* (01-12)-oriented InF3 surface, ligand transfer F* + AlCl(CH3)2 → Cl* + AlF(CH3)2, which hands Cl to a top In atom (originally bonded to 6 F; already with 1 Cl in place of as many F), 1.17 nm^2 surface supercell: rev-vdW-DF2//r2SCAN+rVV10 (remark: r2SCAN+rVV10 missed its lab check on barriers; a barrierless path may exist; a higher saddle may lie on the way; a lower path may exist; a more strongly bound state lies off this path; other bonds change too; the barrier may be largely the molecule's release from another site) overall barrier height with desorption, max(Ej − Ei) for state j after state i 1.99 eV
* non-crystalline InGaZnO4 bearing 6.9 surface OH groups per nm², reaction O-H* + Zr(NEtMe)4 → O-Zr(NEtMe)3* + HNEtMe (first ligand exchange), slab area 1.16 nm² per cell: RPBE//r2SCAN+rVV10 (remark: r2SCAN+rVV10 missed its lab check on barriers; no saddle was found; one patch of a glass that a learned potential made; the barrier from the intact adsorbed state is unknown; the path is probably at a poor site) overall kinetic barrier (largest E_later − E_earlier over all pairs of states, counting desorption) 0.37 eV
* α-cristobalite SiO2(101) with a single-silanol density of 4.9 nm⁻², reaction O-SiH2(NEt2)* + OH → O-SiH2(NEtCHMe)* + H2O (hydrogen abstraction by a radical; following O-H* + SiH2(NEt2)2 → O-SiH2(NEt2)* + HNEt2; the grafted Si is bonded to one O of the surface), slab area 1.63 nm² per cell: RPBE//r2SCAN+rVV10 (remark: not checked against measurements; no saddle was found) overall kinetic barrier (largest E_later − E_earlier over all pairs of states, counting desorption) 0.06 eV
* hydroxylated monoclinic HfO2(001) surface with a bridging OH density of 7.6 nm⁻², reaction O-H* + Hf(NEtMe)4 → O-Hf(NEtMe)3* + HNEtMe (first ligand exchange), periodic surface cell, 1.06 nm²: r2SCAN+rVV10 (remark: this method missed its lab check on barriers; no saddle was found; the barrier from the intact adsorbed state is unknown; the path ends above the lowest product, and the step's own rise may be far lower) overall kinetic barrier for reaction and desorption (largest cumulative climb between any state and a later one) 0.76 eV